First-principles data

## BaAuNiSn<sub>2</sub> (P4/nmm), (100) surface plane, t<sub>film</sub> = 7.0 Å
LDA results
remark: doubtful: it includes the strain energy of another functional's geometry
surface energy σ: 0.92 J m-2

## Mg2ZnSi (Amm2), (010) surface, 7.8 Å film
HISS results
remark: doubtful: it includes the strain energy of another functional's geometry
surface energy σ: 0.94 J m-2

## Pd9Au2Zn (P4/mmm), neutral N interstitial, 24-atom cell, from the pure elements
r2SCAN results
ΔE<sub>f</sub>: 1.39 eV

## MnCu4S5 (I-4)
HSE06 results
calculated bandgap: 0.00 eV

## L12 PuPd<sub>3</sub>, (111) surface plane, t<sub>film</sub> = 9.3 Å
vdW-DF-cx results
workfunction: 4.22 eV

## Ti<sub>10</sub>TaNbSb<sub>4</sub> (I-42m)
r²SCAN-L results
remark: doubtful: it includes the strain energy of another functional's geometry
energy of mixing ΔE<sub>mix</sub> (reference states: Ti<sub>5</sub>TaSb<sub>2</sub> and Ti<sub>5</sub>NbSb<sub>2</sub>, both in space group P-4m2): -0.545 meV/atom

## Sr3CoRuO6 (R-3c)
vdW-DF-C09 results
highest spin moment of any atom: 2.575 μB

## SbAsO<sub>3</sub>, neutral As-on-Sb antisite (As<sub>Sb</sub>) in a sheet, 30 atoms per supercell
HSE06 results
remark: doubtful
conduction band minimum below the vacuum level: 1.44 eV